compound & space group & case & theory & remark & result \\
\hline
MnFeNi2 & Pmmm & -1% biaxial strain in the (001) plane & PBEsol & - & maximum distance from Mn to its first-shell neighbors 2.496 angstrom; out-of-plane strain ε$_{⊥}$ for the (001) orientation 0.633 % \\
orthorhombic MoNbSi$_{8}$W$_{2}$ & Cmmm & +3% biaxial strain in the (100) plane & PET-OMat-S (machine-learned potential) & - & atomic volume 14.6 Å³/atom \\
cubic HfO$_{6}$PbSr$_{2}$ & Fm$\bar{3}$m & on the lattice of Sr2TiPbO6 & PBE & doubtful & m$_{h}$* (harmonic average over directions) 1.227 m₀ \\
hexagonal Ga$_{2}$NP & P$\bar{6}$m2 & - & PBE+D3(BJ) & - & mass density 3.914 g cm⁻³; mean nearest-neighbour (NN) spacing 2.092 angstrom; cell length a 3.624 angstrom; c 6.878 angstrom; average of the 3 shortest interatomic distances from the Ga site 2.092 angstrom \\
orthorhombic iridium monosilicide & - & - & LDA & - & density of states within about 0.2 eV of the Fermi energy 0.372 states/eV per atom \\
cuprite (copper(I) oxide) & - & -1.5% biaxial strain in the (001) plane & rigid-ion Morse (force field) & - & E$_{strain}$ -0.440 meV atom⁻¹; ⟨σ$_{∥}$⟩ (tension positive) 0.346 GPa \\
rhombohedral Ag$_{4}$GaMn$_{2}$Si & R$\bar{3}$m & - & PBEsol & doubtful: it includes the strain energy of another functional's geometry & E$_{f}$ 0.21 eV/atom \\
orthorhombic B$_{4}$N$_{3}$P & Imm2 & - & PBE+D3(BJ) & - & E$_{f}$ -0.52 eV/atom \\
WMo3Te8 & Imm2 & at 6 GPa & r²SCAN & - & theoretical band gap 0.59 eV \\
tetragonal O$_{4}$TiW & I$\bar{4}$m2 & at 5 GPa & PBE & - & theoretical band gap 0.00 eV \\
elemental silver & - & - & PBEsol & - & density of states within about 0.2 eV of the Fermi energy 0.263 states/eV per atom; average v$_{F}$ 14.16 10⁵ m/s \\
cubic tricesium hexafluoroaluminate & Fm$\bar{3}$m & +2% uniaxial strain along [111], other dimensions held & RPBE & - & E$_{strain}$ 0.663 meV atom⁻¹; σ (uniaxial, tension positive) 0.425 GPa \\
monoclinic Ag$_{7}$Fe$_{2}$O$_{6}$Rb & C2/m & - & r²SCAN & - & net spin moment 0.00 μB/atom \\
Sc2In2GaN5 & R3m & +1.5% biaxial strain in the (0001) plane & LDA & - & cell length a 3.225 angstrom; c 37.84 angstrom; mass density 6.715 g cm⁻³; mean nearest-neighbour (NN) spacing 2.229 angstrom; distance from indium to the closest atom in its first coordination shell 2.296 angstrom; maximum distance from In to its first-shell neighbors 2.317 angstrom \\
trigonal Hg$_{2}$Mg$_{2}$S$_{3}$Se & P3m1 & - & PBEsol & - & bulk elastic modulus 55 GPa \\
monoclinic Se$_{5}$TaV & Pm & - & PET-MAD-S 1.6 (machine-learned potential) & - & lowest zone-center optical phonon frequency (negative if imaginary) 55.99 cm⁻¹ \\